DFT results

compound & system & functional & remark & result \\
\hline
OH-terminated α-cristobalite SiO$_{2}$(101) with 4.9 single Si-OH groups per nm² & band of the Si-O stretch of OH bonded to Si (mixed with the motion of the slab's own bonds; 3 modes per cell) at the reacting site after the step O-HfCl3* + O → O-HfOCl2* + Cl (earlier: HfCl4 binds at O-H and loses Cl as HCl), cell covering 1.6 square nanometres & DFT-PBEsol & not checked against measurements; the product may have lower forms & IR band intensity per simulation cell (electric field along the surface normal) 13 km/mol \\
Si(001)-2×1 with adsorbed H on all spectator sites & band of the Si-H stretch of SiH bonded to Ge and two Si (one mode per cell) at the reacting site after the step Ge2H6(g) → Ge2H5* + H* (at the two atoms of one dimer (bare Si and bare Ge)), cell covering 2.4 square nanometres & DFT-PBEsol & not checked against measurements; the product may have lower forms; rough, from few k-points & infrared intensity per cell, sum of the two in-plane polarizations 6.5 km/mol \\
a-InGaZnO$_{4}$ surface at a coverage of 6.9 OH/nm² & band of the O-H stretch of OH bonded to two Zn (one mode per cell) at the reacting site before the step O-H* + HfCl4 → O-HfCl3* + HCl, cell covering 1.2 square nanometres & r2SCAN+rVV10 & not checked against measurements; one small patch, and a learned potential made the glass & IR band intensity per simulation cell (electric field along the surface normal) 14 km/mol \\
β-Si3N4(0001) with 6.0 NH2 and 6.0 NH per nm² & band of the N-H stretch of weakly hydrogen-bonded NH bonded to two Si (2 modes per cell) at the reacting site after the step N-H* + N-Hf(NH2)3* → (N)2Hf(NH2)2* + NH3 (earlier: HfCl4 binds at N-H and loses Cl as HCl, then NH3 replaces the grafted group's Cl with NH2, releasing HCl (three times)), 1.5 nm² cell & DFT-PBEsol & not checked against measurements; the product may have lower forms & IR band intensity per simulation cell (electric field along the surface normal) 44 km/mol \\
Mo(110) (clean) & band of the bend of CH bonded to two C and Ru (mixed with the bend of CH bonded to two C and two Mo; the 6th highest in wavenumber of 6 such; 4 modes per cell) at the reacting site after the step RuCp2 → Ru(C5H5)* + C5H5*, cell covering 1.1 square nanometres & r2SCAN+rVV10 & not checked against measurements; the product may have lower forms & IR band intensity per simulation cell (electric field along the surface normal) 56 km/mol \\
Ir(111) (clean) & band of the symmetric Ir-N stretch of N bonded to two C and two Ir (mixed with the motion of the slab's own bonds; one mode per cell) at the reacting site before the step NMe2* + H* → HNMe2 (earlier: HNMe2 dissociates at a bond to H), cell covering 1.0 square nanometres & rev-vdW-DF2 & not checked against measurements & IR band intensity per simulation cell (electric field along the surface normal) 0.8 km/mol \\
bare Ru(0001) & band of the bend of CH bonded to two C and Ru (mixed with the C-C stretch of CH bonded to two C and Ru; the 4th highest in wavenumber of 7 such; 6 modes per cell) at the reacting site after the step RuCp2 → Ru(C5H5)* + C5H5*, 1.0 nm² cell & r2SCAN+rVV10 & not checked against measurements; the product may have lower forms & IR band intensity per simulation cell (electric field along the surface normal) 1.2 km/mol \\
OH-functionalized 4H-SiC(0001) with one group per top-layer Si atom & band of the Si-O stretch of OH bonded to Si (the higher in wavenumber of 2 such; one mode per cell), cell covering 1.0 square nanometres & rev-vdW-DF2 & not checked against measurements; an idealized termination & IR band intensity per simulation cell (electric field along the surface normal) 350 km/mol \\
hydroxylated monoclinic HfO2(-111), with 2.3 terminal OH and 2.3 bridging OH per nm² & band of the wag of CH2 bonded to Al and C (mixed with the rock of CH3 bonded to C; 2 modes per cell) at the reacting site after the step O-H* + AlEt3 → O-AlEt2* + C2H6, 1.3 nm² cell & DFT-PBEsol & not checked against measurements; the product may have lower forms; rough, from few k-points & infrared intensity per cell, sum of the two in-plane polarizations 10 km/mol \\
clean Si$_{0.25}$Ge$_{0.75}$(001)-2×1 slab & band of the rock of SiH2 bonded to C and Si (mixed with the motion of the slab's own bonds; one mode per cell) at the reacting site after the step SiH3CH3(g) → SiH2CH3* + H* (at the two atoms of one dimer (bare Si and bare Si)), cell covering 2.5 square nanometres & DFT-PBEsol & not checked against measurements; the product may have lower forms; rough, from few k-points & infrared intensity per cell, sum of the two in-plane polarizations 5.4 km/mol \\